wurtzite OZn (space group P63mc, #186), Au-on-Zn substitution (Au_Zn), charge +2, spin 1/2, about Cs symmetry, nucleus: O with 1 Au at 2.02 Å and 3 Zn at 2.02 to 2.05 Å, 2.79 Å from the atom with the most spin | r²SCAN on HSE06 geometries | ¹⁷O quadrupole coupling constant: -6.19 MHz | Voronoi spin population of the atom: 0.014 electrons
isolated slab with 12 metal-atom layers built from bulk P42/nmc Hf0.5Zr0.5O2 in the (110) orientation, indices based on a 3.6 × 3.6 × 5.2 Å unit cell, layered Hf/Zr ordering, bare surfaces | r²SCAN+rVV10 (remark: not checked against measurements; it may have no barrier to the lower form; only metastable) | effective CN in cation plane 7, counted from the surface of higher vacuum energy: 6.6 | effective CN in cation plane 8, counted from the surface of higher vacuum energy: 6.8 | effective CN in cation plane 9, counted from the surface of higher vacuum energy: 6.5 | effective CN in cation plane 10, counted from the surface of higher vacuum energy: 6.6 | effective CN in cation plane 11, counted from the surface of higher vacuum energy: 6.2 | effective CN in cation plane 12, counted from the surface of higher vacuum energy: 4.8
CoSi (space group P213, #198), freestanding [100]-oriented nanowire, 1.21 nm in diameter,, Co24Si24 per period, 48 atoms in total | PBEsol on rescaled r²SCAN geometries (remark: functionals differ widely on its moments) | maximum magnetic moment per atomic site: 0.45 μB | lowest site magnetic moment (largest moment taken as positive): -0.45 μB | sum of local magnetic moments per 48-atom cell: 1.31 μB
β-N4Si3, H–Ge complex (H_i–Ge_Si), charge 0, spin 1/2, about Cs symmetry, nucleus: N with 2 Si at 1.72 to 1.73 Å and 1 Ge at 1.88 Å, 1.88 Å from the atom with the most spin, mean of 2 alike | r²SCAN on HSE06 geometries (remark: this charge is never the stable one; in a test radical the isotropic part was over 25% off the all-electron value) | a_iso(¹⁴N): 12.4 MHz | ¹⁴N dipolar HFCC A_dip (A∥ = A_iso + 2A_dip): 4.43 MHz
clean molybdenum (110) surface, ordered monolayer of the alkyne C12H5F17 (R-C≡CH → RCC* + ½ H2, R = 1H,1H,2H,2H-perfluorodecyl), grafting density 3.58 molecules/nm², 1 per simulation cell | rev-vdW-DF2 (remark: this kind of calculation missed its lab check; such changes were mostly too negative) | overlayer-induced change in work function ΔW: 0.65 eV
Pt adatom on free-standing 1H-MoS2 monolayer with a MoS_3 vacancy cut from the upper face, one Mo removed with three of its S neighbours | r²SCAN+rVV10 (remark: not checked against measurements; a trap on the path costs more to leave; from below, a trap on the path costs more to leave; leaving the opening costs more) | top-to-bottom penetration barrier (Eb) from the as-landed adsorbed state: 0.05 eV | Ea for penetration of the sheet from below, from the landing site: 0.68 eV
removal of NH3 from gaseous NiCl2(NH3) to leave NiCl2 | r²SCAN-D4//ωB97X-D3(BJ) (remark: not checked against measurements) | bond strength (BDE, 0 K): 1.18 eV
4H-SiC (space group P63mc), Fe on C's site, on the 2a site with 4 Si neighbours at a mean 1.89 Å | DD-RSH-CAM (remark: less sure for a partly filled d or f shell; this method missed its lab check) | (0/-) acceptor level above the valence band: 2.95 eV | (0/-) acceptor level below the conduction band: 0.39 eV
CoSi2 (space group Fm-3m), interstitial Sb | r2SCAN | relaxation volume in a 192-site supercell: 21.7 Å^3 | nearest defect atom–Co distance: 2.57 Å | Bader net charge of the antimony atom forming the defect: 0.42 e
monoclinic HfO2, Re-on-Hf substitution (Re_Hf), net magnetization 2 μB (q = -1), 3 μB (q = -2) | HISS (remark: a lower electronic state was found; one charge is never the lowest (negative U); the spin is unsure; such values missed their lab check) | vertical electron photoionization energy of the defect in charge state -2: 3.11 eV
Zn-Ti co-doped wurtzite GaN with 12.5% Zn and 12.5% Ti on the cation sites, fully relaxed, single Ga36Zn6Ti6N48 SQS | r²SCAN+rVV10 (remark: not checked against measurements) | longitudinal acoustic velocity along c (open circuit): 7.65 km s⁻¹
gas-phase reaction SiPh(OMe)3 + HF → SiPhF(OMe)2 + MeOH | transition-state theory on ωB97M(2)//PBE0-D3(BJ) (remark: not checked against measurements; the barrier from the reactants' complex may be much higher) | common logarithm of the pseudo-unimolecular rate constant in s⁻¹ at 200 °C with the co-reactant at 100 Pa: -4.2 | common logarithm of the pseudo-unimolecular rate constant in s⁻¹ at 300 °C with the co-reactant at 100 Pa: -3.1 | common logarithm of the pseudo-unimolecular rate constant in s⁻¹ at 400 °C with the co-reactant at 100 Pa: -2.4
clean RuAl(110), C atom (in C8H10O2Ru; bonded to O and Ru, and to 2 Ru and Al of the surface; one of 2 alike) of reacted tricarbonyl(2,3-dimethylbutadiene)ruthenium (split into C8H10O2Ru (on Al and Ru) and CO (on Ru)), surface concentration Γ = 1.00 nm⁻² | r²SCAN+rVV10 (remark: other products may be lower) | internuclear distance of the carbon-oxygen bond: 1.24 Å | internuclear distance of the carbon-ruthenium bond: 2.01 Å | shortest C–Ru_surf bond distance: 2.12 Å | d_max(C–Ru) to the surface: 2.29 Å | C(adsorbate)-Al(surface) bond distance: 2.28 Å | vertical distance above the highest heavy atom of the adsorbate-free surface: 1.7 Å
gas-phase reaction Sc(MeCp)3 → Sc(cyclo[C(CH2)CHCHCHCH])(MeCp) + MeCpH, MeCpH: 1-methylcyclopentadiene | r²SCAN+rVV10//PBE0-D3(BJ) (remark: not checked against measurements) | 298 K enthalpy of reaction: 198.3 kJ/mol
gas-phase dissociative electron attachment e⁻ + SiH(NHtBu) → SiH⁻ + NHtBu | CCSD(T)//ωB97X-D3(BJ) (remark: not checked against measurements) | thermochemical threshold at 0 K: 3.10 eV
short-circuited thin-film capacitor of (001)-oriented P4mm BaTiO3 contacted by the RuO2 planes of two SrRuO3(001) electrodes, 17 cation planes with BaO outermost, ε_biaxial = -3%, SrRuO3 (Pm-3m perovskite) strained to the film's in-plane cell, sharp-interface monodomain model | TASK on r²SCAN+rVV10 geometries (remark: the same calculation in r2SCAN+rVV10 missed its lab check; sensitive to the k-mesh; sensitive to spin; carriers spilled into the film in r2SCAN+rVV10, so barriers and fields reflect a pinned band edge, not the interface; includes any change in the interface's bonding) | n-type SBH difference between polarization states (away from minus toward the electrode): 1.58 eV
α-cristobalite SiO2(101) with 4.9 single silanols per nm², band of the bend of OH bonded to Si (mixed with the motion of the slab's own bonds; the higher in wavenumber of 2 such; one mode per cell) at the reacting site before the step O-H* + SiH3(NiPr2) → O-SiH3* + HNiPr2, 1.6 nm² cell | PBEsol (remark: not checked against measurements; rough, from few k-points) | in-plane infrared intensity Ix + Iy per cell: 100 km/mol
the reaction chd* → cyclo[CH2CHCHCHCHCH]* + H* on Si-terminated hexagonal MoSi2(10-11), chd: 1,3-cyclohexadiene | rev-vdW-DF2 | C–H distance in the transition state, breaking bond: 1.84 Å | ν‡ (magnitude of the imaginary frequency, fixed slab): 565 cm-1 | net QTAIM charge on the adsorbate in the transition state: -1.29 e | zero-point energy correction to the forward activation energy: -0.20 eV
the gas-phase ion-pair formation e⁻ + SbH2Et → SbH2⁻ + C2H5⁺ + e⁻ | CCSD(T)//ωB97X-D3(BJ) (remark: not checked against measurements) | thermochemical threshold at 0 K: 9.00 eV
Sn-for-S substitution in a freestanding 2H-phase MoS2 monolayer | HSE06 (remark: such sites, shapes and spins missed their lab check) | total spin moment, charge state -2: 0.0 μB | d(Sn–Mo) to the nearest neighbour at q = -2: 2.85 Å | net Bader charge of Sn in the -2 charge state: 0.33 e
second transition state in the aqueous cleavage of the Al-F bond of AlF2(H2O)3-F by HF, 3 further explicit waters, etchant at 1 mol/L, a path on which the metal first binds the new group; at this point: Al-F breaks and H transfer | B3LYP-D4/C-PCM | Al–F(leaving group) distance: 2.610 Å | magnitude of the imaginary frequency ν‡: 71 cm-1
OSG (SiCOH) with two methyl groups per three Si atoms (modeled as Si27C18O45H54), reaction Si-O + HF → Si-F + H-O of one molecule with one Si-O bond, single site chosen for a low-energy transition state: bond length 1.63 Å, Si under attack with 3 O and 1 C neighbors, departing O with 2 Si neighbors and a bond angle of 134° | PBE0-D3(BJ) on r²SCAN+rVV10 geometries (remark: barely checked against measurements; the glass is a bond-switching model; probably about 0.2 eV too low, to judge by coupled cluster on molecules; the highest of 2 saddles) | saddle-point energy (isolated molecule + pristine glass taken as zero): 0.69 eV | activation energy Ea from the lowest-energy pre-reaction state at the bond: 1.07 eV
wurtzite AlN (space group P63mc, #186), Au-on-Al substitution (Au_Al), lowest-energy configuration for each charge state | HSE06 (remark: not checked against measurements) | lowest eigenvalue of the elastic dipole tensor in charge state -1, with the Fermi level at the VBM (positive for lattice expansion): 5.5 eV | intermediate principal value of the elastic dipole tensor (positive = expansive) for charge state -1, Fermi level at the VBM: 18.3 eV | P1 in the -1 charge state for EF = Ev (elastic dipole principal values ordered P1 ≥ P2 ≥ P3, positive for dilatation of the crystal): 18.3 eV
unsupported 5-cation-layer ZrO2 (111) slab cleaved from the monoclinic P21/c phase, 49 Å² surface cell, 6 H2O added to each of the top and bottom faces | r²SCAN+rVV10 (remark: not checked against measurements) | mean surface M–(μ_3-O) bond distance: 2.12 Å | ⟨q_Bader⟩ of surface O_3c: -1.31 e | mean surface M–(μ_4-O) bond distance: 2.19 Å | ⟨q_Bader⟩ of surface O_4c: -1.36 e | average M–OH bond length for surface OH coordinated to 1 cation: 2.19 Å | mean net Bader charge of OH attached to 1 cation at the surface: -0.70 e
an isolated pair of neutral F and Se atoms, lowest electronic state found, head-on collision, by centre-of-mass energy | scalar-relativistic r²SCAN (remark: not checked against measurements) | closest-approach distance at 1000 eV: 0.4245 Å | closest-approach distance at 3000 eV: 0.2772 Å
Si(111), with one H on each top Si atom, etch step (*Si)GeI3 + H(g) → *Si• + GeHI3(g) (H• breaking the last Ge-Si back bond, from the Ge side), 1.15 nm² cell | r²SCAN+rVV10 (remark: this method missed its lab check on barriers; semilocal DFT tends to lower or remove radicals' barriers) | Ea from the adsorbed state: 0.20 eV | ΔETS (relative to the separated reactants): 0.10 eV
Ge3La2Li2 (space group Cmcm, #63), after r2SCAN structural relaxation, unit cell with a < c < b | r²SCAN + SOC | Sharvin conductance per unit area through the (001) plane: 0.107 ×10¹⁵ S/m² | Sharvin conductance per unit area through the (100) plane: 0.106 ×10¹⁵ S/m² | Sharvin conductance per unit area through the (010) plane: 0.0536 ×10¹⁵ S/m² | Sharvin conductance per unit area through the (110) plane: 0.105 ×10¹⁵ S/m² | Sharvin conductance per unit area through the (101) plane: 0.108 ×10¹⁵ S/m² | Sharvin conductance per unit area through the (011) plane: 0.103 ×10¹⁵ S/m²
SiH2I2 on the 2×1 reconstructed Ge(100) surface terminated by one Cl per dimer atom, coverage 0.78 per nm², reacted: split into SiH2ClI (with Cl from the surface, unbound) and I (on Ge), 1 I-Si bond opened | ωB97M-V//r²SCAN+rVV10 (remark: not checked against measurements; other products may be lower) | reactive chemisorption energy, gas-phase reference (negative = exothermic): -0.82 eV
0.25 ML O(fcc)/Ir(111)-(2×2), surface Ir atom (bonded to 12 Ir; 3.4 Å below the surface's top heavy atom; one of 16 alike) | r²SCAN+rVV10 | shortest Ir–Ir bond: 2.67 Å | longest Ir–Ir bond: 2.77 Å
rutile cell of 8 TiO2 formula units in which zirconium replaces 1 of the titanium atoms, (110) film with in-plane lattice parameters fixed to those of RuO2, P1 symmetry, ideal rutile axes ordered a ≤ b | PBEsol (remark: not checked against measurements; functionals give different space groups; for one orientation of the dopants; the cell is polar, so this may be a frozen ferroelectric's response; undoped rutile TiO2 comes out much too soft; includes local shifts around the defects) | ionic polarization P_ion (nominal charges): 4.9 μC cm⁻²
WC (space group P-6m2), dissolved Mg, rich limits set by the pure elements or spontaneous vacancies, ignoring other compounds | PBEsol on r²SCAN geometries (remark: not checked against measurements) | activation energy for interstitial diffusion at equilibrium under W-rich conditions, referenced to the most stable site: 7.35 eV | activation energy for interstitial diffusion at equilibrium under C-rich conditions, referenced to the most stable site: 7.85 eV
bare Co(0001) surface, surface Co atom (bonded to H and 9 Co, and to S of the adsorbate; 0.1 Å above the adsorbate-free surface's top heavy atom) beside reacted PhSH (split into C6H5S (on Co) and H (on Co)), surface concentration Γ = 1.19 nm⁻² | r²SCAN ΔSCF on r²SCAN+rVV10 geometries (remark: its lab check passed, but had no case like this; its calibration, in a metal, may not carry over; other products may be lower; about the mean of a spin-split line) | binding energy of the Co 2p3/2 photoemission line (zero at the Fermi level, calibrated using one measured line): 778.34 eV